formula, space group, method, electronic density of states near the Fermi level (within about 0.2 eV) [states/eV per atom]
Cu₂GeTe₃ (copper germanium telluride), Immm, SOGGA, 0.461
CSi₄Sn₅, Imm2, DFT (PBEsol), 0.303